DFT results

compound  space group  case  theory  result
CaFeSbO5  C2/c  Ni substituting for Fe, 1 in 4  DSH  theoretical largest eigenvalue gap in the neighborhood of the Fermi level 5.581 eV; theoretical energy gap between occupied and unoccupied states 5.581 eV; M_tot per cell 2 μB; maximum local spin moment 4.215 μB
AsB₃PSb(010)  Cm  3.4-Å-thick slab  HSE  electron affinity χ 3.93 eV
LaBiO2Te  I4mm  neutral La vacancy, 25-atom cell  r²SCAN  M_tot per cell 1 μB
CuLa₃O₆  P2/m  -  LDA  hole eff. mass (directional harmonic avg.) 2.579 m0